| Crystal | Space group | System | Method | Result |
|---|---|---|---|---|
| monoclinic Sr4Si4C3 | P21 | temperature: 400 | Boltzmann equation in r2SCAN | r2SCAN BTE lattice thermal conductivity at 400 K, averaged over x, y and z 0.62 W/mK; lowest directional κL at 400 K (r2SCAN, phonon BTE) 0.48 W/mK; r2SCAN Boltzmann-transport lattice thermal conductivity anisotropy (highest/lowest direction) at 400 K 1.84; mean phonon Γ/ω at 400 K (r2SCAN BTE) 6.60 %; off-diagonal share of the lattice thermal conductivity at 400 K from r2SCAN Boltzmann transport 46.25 % |
| MgO | - | temperature: 400, grain: 20 | Boltzmann equation in r2SCAN | r2SCAN BTE lattice thermal conductivity at 400 K, averaged over x, y and z 41.32 W/mK; lowest directional κL at 400 K (r2SCAN, phonon BTE) 41.32 W/mK; r2SCAN Boltzmann-transport lattice thermal conductivity anisotropy (highest/lowest direction) at 400 K 1.00; mean phonon Γ/ω at 400 K (r2SCAN BTE) 1.11 %; off-diagonal share of the lattice thermal conductivity at 400 K from r2SCAN Boltzmann transport 0.68 %; isotropically averaged lattice contribution to the thermal conductivity at 400 K for a crystallite size of 20 nm (Boltzmann equation, r2SCAN functional) 17.39 W/mK |